According to PBEsol on HSE06 geometries, Ru on C's site in C (Fd-3m) (charge +1, spin 1/2, about D2d symmetry, nucleus: C with 4 C at 1.52 to 1.56 Å, 2.57 Å from the atom with the most spin, mean of 4 alike) (remark: another electronic state than HSE06's; not a gapped ground state in this method) has a carbon-13 contact hyperfine coupling of 14.4 MHz, a dipolar part of the ¹³C hyperfine interaction, (A∥ − A_iso)/2 of 1.72 MHz and an atomic spin population (Voronoi partitioning) of 0.015 electrons.